Task: estimate the PET-OMat-S (machine-learned potential) result for WTiC2 in P3m1.
Answer: elastic constant C11 294.1 GPa, elastic constant C12 320.5 GPa, elastic constant C13 92.88 GPa, elastic constant C33 171.1 GPa and elastic constant C44 76.03 GPa

Task: estimate the PET-OMAD-S (machine-learned potential) result for rutile-type tungsten(IV) oxide (on the lattice of IrO2).
Answer: elastic constant C11 271.5 GPa, elastic constant C12 388.2 GPa, elastic constant C13 439.4 GPa, elastic constant C33 263.5 GPa and elastic constant C44 -63.09 GPa

Q: What does MACE-MPA-0 (machine-learned potential) give for hexagonal AuFeNdSi₃ in #187?
A: The elastic constant C11 is 105.7 GPa, the elastic constant C12 is 145.5 GPa, the elastic constant C13 is 80.76 GPa, the elastic constant C33 is 221.5 GPa and the elastic constant C44 is 16.69 GPa.

Q: What does SevenNet-l3i5 (machine-learned potential) give for rhombohedral RuVO₃ in #161 (remark: doubtful: it relaxed to a cell whose proportions differ from the given one's by over 8%)?
A: The elastic constant C11 is 106.7 GPa, the elastic constant C12 is 297.2 GPa, the elastic constant C13 is 221.3 GPa, the elastic constant C33 is 336.5 GPa and the elastic constant C44 is 28.31 GPa.

Task: estimate the MACE-MPA-0 (machine-learned potential) result for RbS4I in F-43m.
Answer: elastic constant C11 -33.91 GPa, elastic constant C12 21.60 GPa and elastic constant C44 -4.95 GPa

Task: estimate the PET-MAD-S 1.6 (machine-learned potential) result for rhombohedral LiSbS₂ in #160.
Answer: elastic constant C11 48.95 GPa, elastic constant C12 57.63 GPa, elastic constant C13 11.60 GPa, elastic constant C33 28.44 GPa and elastic constant C44 12.61 GPa

Task: estimate the PET-OMat-S (machine-learned potential) result for BaSnS3 in R3m.
Answer: elastic constant C11 3.45 GPa, elastic constant C12 105.2 GPa, elastic constant C13 40.61 GPa, elastic constant C33 47.29 GPa and elastic constant C44 -35.68 GPa

Q: What does DFT-PBEsol give for tetragonal PbLi in #123 (remark: doubtful: the k-mesh, or the interpolation on it, may be too coarse)?
A: The elastic constant C11 is 56.56 GPa, the elastic constant C12 is 26.30 GPa, the elastic constant C13 is 29.38 GPa and the elastic constant C33 is 44.66 GPa.

Q: What does DFT-r2SCAN give for rhombohedral AuLaO₂ in #166 (at 10 GPa)?
A: The elastic constant C11 is 193.7 GPa, the elastic constant C12 is 107.3 GPa, the elastic constant C13 is 122.9 GPa, the elastic constant C33 is 254.1 GPa and the elastic constant C44 is -8.12 GPa.

Task: estimate the DFT-PBEsol result for cubic AlZn in #221 (remark: doubtful: the cell is unstable against strain in DFT).
Answer: elastic constant C11 46.44 GPa, elastic constant C12 87.32 GPa and elastic constant C44 22.65 GPa

Task: estimate the PET-OMAD-S (machine-learned potential) result for cubic BiPdRhLi in #216.
Answer: elastic constant C11 87.92 GPa, elastic constant C12 130.1 GPa and elastic constant C44 48.00 GPa

Q: What does DFT (LDA) give for cubic elemental tantalum in #225 (remark: doubtful: the cell is unstable against strain in DFT)?
A: The elastic constant C11 is 101.4 GPa, the elastic constant C12 is 288.3 GPa and the elastic constant C44 is 30.17 GPa.